Compound; Space group; Method; N(EF) [per eV per atom]
NbRu3Al2; P4/mmm; DFT (r2SCAN); 0.34